Calculated properties

* amorphous indium gallium zinc oxide with an atomic ratio of In:Ga:Zn = 1:1:2, Zn atom (bonded to 4 O; 2.60 Å from the defect) at interstitial H (charge +1; as a hydroxyl; nearest metals Ga at 2.3 Å, Zn at 2.4 Å, Zn at 2.5 Å, Zn at 2.6 Å and In at 3.1 Å): r²SCAN (remark: such values missed their lab check; a learned potential made the glass) nuclear quadrupole coupling constant C_Q of ⁶⁷Zn 30.5 MHz, asymmetry parameter η of the electric field gradient tensor 0.88
* Si dangling bond with two Si and one O back bonds near the Si(001)/SiO₂ interface, 1.2 Å into the Si from interface 1, total charge 0, reaction: Si-H + HF → Si-F + H2: RPBE (remark: one path at one site in one model; not checked against measurements) barrier height for the reverse reaction 2.46 eV
* I atom transfer from adsorbed SiH₂I to the Si-terminated NiSi₂(111) surface, leaving SiH₂*: harmonic transition-state theory on r2SCAN+rVV10//rev-vdW-DF2 (remark: the same calculation in rev-vdW-DF2 missed its lab check on barriers; no saddle, as the path falls straight to the products) log10 of the forward rate constant in s⁻¹ at 200 °C 6.8, log10 of the forward rate constant in s⁻¹ at 300 °C 7.7, log10 of the forward rate constant in s⁻¹ at 400 °C 8.4, log₁₀(k_−1/s⁻¹), reverse step, per site with θ = 1 for each reacting adsorbate, T = 300 °C 6.1
* cyclo[CH(SiCl)CHCHCHCH]* → cyclo[CH(Si)CHCHCHCH]* + Cl* on Si-terminated C54-TiSi₂(111): rev-vdW-DF2 Cl-Si bond length in the transition state (breaking bond) 2.75 Å, ν‡ (magnitude of the imaginary frequency, fixed slab) 68 1/cm, net Bader charge on the adsorbate in the activated complex -1.68 e, change in forward activation energy on including zero-point energy -0.02 eV